NiCrAlO<sub>4</sub> [Imma]; PBE+U; net magnetic moment μ 0.00 μ_B/atom